Simulation summary

Within HSE12s, anticotunnite dimagnesium silicide is found to have a density of states within about 0.4 eV of the Fermi level of 0.142 states/eV per atom.
A (110)-oriented surface of Sr2Sn2Bi in Cmmm, no. 65 (13.1 Å thick film) was studied in HISS (remark: doubtful: it includes the strain energy of another functional's geometry), where its surface energy equals 0.5 J/m2.
Within hybrid DFT (HSE06), the (11-20) surface of BaSr2Ca4 in P3m1 (10.0 Å film) is found to have a calculated band gap of 0.0 eV.
A lanthanum substitutional on calcium in Ca2YCu4Ge4 in C2/m, no. 12 (1 in every 6 substituted) was studied in DFT (r2SCAN), where its lattice constant a equals 7.913 Å, its lattice constant b equals 13.98 Å, its lattice constant c equals 4.254 Å, its mean distance from the doped site to its 12 nearest neighbours equals 3.089 Å and its change in volume per atom equals 1.447 %.
Within r2SCAN+SOC, a (11-20)-oriented surface of Nb4InC2P in P-6m2, no. 187 (4.8 Å thick film) is found to have a density of states within about 0.2 eV of the Fermi level of 0.601 states/eV per atom.
Within DFT-PBEsol, a (110)-oriented surface of NiVO4 in C2/c, no. 15 (13.6 Å thick film) is found to have a surface energy of 0.7 J/m2.
Within DFT-PBEsol, NdIrSi3 in I4mm is found to have a net magnetic moment of 0.7 μB/atom.
A 2D slab of Mo5S3Se7 in Cm, no. 8 (2 layers thick) was studied in DFT (LDA), where its hole mass (harmonic mean over directions) equals 1.154 m_e.
A (100)-oriented surface of LaNiGeN in P4/nmm, no. 129 (7.6 Å thick film) was studied in optB88-vdW, where its work function equals 2.8 eV.
Within DFT (r2SCAN), the (010) surface of Rb5ClI4 in Immm (10.8 Å film) is found to have a surface energy of 0.1 J/m2.
V substituting for Cr in Cr2AlB2 in Cmmm (25% V) was studied in DFT (r2SCAN), where its lattice constant a equals 2.934 Å, its lattice constant b equals 11.04 Å, its lattice constant c equals 2.940 Å, its mean distance from the doped site to its 6 nearest neighbours equals 2.190 Å and its change in volume per atom equals 2.246 %.
Within MACE-MPA-0 (machine-learned potential), B substituting for Si (site 1 of 4) in SnSi4C5 in P3m1 (1 in 16) is found to have a substitution energy of 2.0 eV.
Within DFT-PBEsol, a tin substitutional on silicon in Cr4Al13Si4 in I-4m2, no. 119 (1 in every 8 substituted) is found to have a substitution energy of 1.4 eV.
ZnCu3S4 in P-43m, no. 215 was studied in PBEsol+DMFT, where its largest lasting moment of a d shell in the paramagnet equals 0.036 μB, its largest instantaneous moment of a d shell equals 0.540 μB and its mass enhancement of the quasiparticles equals 1.036.
Within r2SCAN+SOC, a (100)-oriented surface of TaRu2Ge in I4/mmm, no. 139 (4.1 Å thick film) is found to have a work function of 4.3 eV.
A nitrogen substitutional on carbon in Mn2ZnC in P63/mmc, no. 194 (25% N doping) was studied in optB86b-vdW, where its density of states within about 0.4 eV of the Fermi level equals 0.667 states/eV per atom, its spin polarisation near the Fermi level equals -3.05 %, its net spin moment of the cell equals 14.82 μB and its largest spin moment on one atom equals 1.967 μB.
A (311)-oriented surface of face-centered cubic platinum (3.5 Å thick film) was studied in DFT (r2SCAN), where its work function equals 5.4 eV. Experimentally, Pt (Fm-3m) has a work function of 5.4 eV (approximate).
Within DFT (r2SCAN), the (110) surface of Y5ScAl4 in P4/mmm (7.5 Å film) is found to have a density of states within about 0.2 eV of the Fermi level of 1.187 states/eV per atom.
Within PET-OMAD-S (machine-learned potential), NbAuSe2 in P63/mmc, no. 194 is found to have a shear modulus (Hill average) of 31.34 GPa, a Young's modulus (Hill average) of 84.40 GPa, an elastic constant C11 of 112.1 GPa, an elastic constant C12 of 48.13 GPa, an elastic constant C13 of 69.87 GPa and an elastic constant C33 of 330.1 GPa.
LaCu4In in F-43m, no. 216 was studied in DFT-PBEsol, where its formation energy equals -0.2 eV/atom.
A (110)-oriented surface of Zr3Co2Cu in P4/mmm, no. 123 (6.7 Å thick film) was studied in DFT (r2SCAN), where its density of states within about 0.2 eV of the Fermi level equals 0.886 states/eV per atom.
BaO in P63/mmc was studied in hybrid DFT (HSE06), where its volume equals 25 Å³/atom.
A (100)-oriented surface of TiRuSi in Pnma, no. 62 (12.1 Å thick film) was studied in hybrid DFT (HSE06), where its calculated band gap equals 0.0 eV.
Within vdW-DF-cx, In9GaSn2 in P4/mmm, no. 123 is found to have a density of states within about 0.4 eV of the Fermi level of 0.480 states/eV per atom.